First-principles data

rhombohedral Rh4TaScLi2 (space group R-3m)
functional: MS2
density of states within about 0.2 eV of the Fermi level: 0.479 states/eV per atom

monoclinic FeCrB8 (space group C2/m)
functional: DFT (PBEsol)
remark: doubtful
density of states within about 0.2 eV of the Fermi level: 0.109 states/eV per atom